First-principles data

free-standing Hf0.5Zr0.5O2 slab (parent phase: monoclinic P21/c, orientation: (110), cation layers: 8), Hf/Zr in alternate layers, double-sided adsorption, 5 H2O per side, cell area 38 Å² / r²SCAN+rVV10 (remark: not checked against measurements; some molecules are loosely bound and turn easily; sensitive to the arrangement of H) / mean Bader charge of the cations in cation layer 1 from the higher-vacuum-level face: 2.68 e / mean Bader charge of the cations in cation layer 2 from the higher-vacuum-level face: 2.67 e / mean Bader charge of the cations in cation layer 3 from the higher-vacuum-level face: 2.67 e / mean Bader charge of the cations in cation layer 4 from the higher-vacuum-level face: 2.66 e / mean Bader charge of the cations in cation layer 5 from the higher-vacuum-level face: 2.66 e / mean Bader charge of the cations in cation layer 6 from the higher-vacuum-level face: 2.67 e
free-standing ZrO2 slab (parent phase: monoclinic P21/c, orientation: (001), cation layers: 8), 27 Å² surface cell, 2 × (one O swapped for 2 F) on each of the top and bottom faces / r²SCAN+rVV10 (remark: not checked against measurements) / layer-averaged cation Bader charge (cation layer 1 from the surface, mean of top and bottom): 2.77 e / layer-averaged cation Bader charge (cation layer 2 from the surface, mean of top and bottom): 2.67 e / layer-averaged cation Bader charge (cation layer 3 from the surface, mean of top and bottom): 2.67 e / layer-averaged cation Bader charge (cation layer 4 from the surface, mean of top and bottom): 2.67 e
free-standing (110) slab of polar orthorhombic (Pca21) HfO2 with 10 cation layers, bare slab, polar direction along c / r²SCAN+rVV10 (remark: not checked against measurements) / layer-averaged cation Bader charge (cation layer 1 from the surface, mean of top and bottom): 2.57 e / layer-averaged cation Bader charge (cation layer 2 from the surface, mean of top and bottom): 2.65 e / layer-averaged cation Bader charge (cation layer 3 from the surface, mean of top and bottom): 2.66 e / layer-averaged cation Bader charge (cation layer 4 from the surface, mean of top and bottom): 2.66 e / layer-averaged cation Bader charge (cation layer 5 from the surface, mean of top and bottom): 2.66 e